Calculated properties

Calculations on tetragonal CaAmV₂O₈ (calcium americium vanadium oxide) [No. 119] with r²SCAN yield a nearest neighbours (V–O) of 1.71 Å, a nearest neighbours (Am–O) of 2.30 Å and a nearest neighbours (Ca–O) of 2.35 Å.
Calculations on cubic MgNi₃C (magnesium nickel carbide) [No. 221] with r²SCAN yield a nearest neighbours (Ni–C) of 1.89 Å and a nearest neighbours (Mg–Ni) of 2.68 Å.